r2SCAN+rVV10 run on Ge(100)-(2×1) slab with one OH at the same end of every dimer in a row and one H at the opposite end, Cl atom (bonded to Mo; one of 2 alike) of intact adsorbed MoO2Cl2, areal coverage of 0.78 per square nanometer finished: internuclear distance of the chlorine-molybdenum bond = 2.33 angstrom, vertical position with respect to the top non-H surface atom prior to adsorption = 1.9 angstrom